First-principles data

Q: What does DFT (PBE) give for BaIr5P2V (P4/mmm)?
A: The magnetization M is 0.00 Bohr magnetons per atom.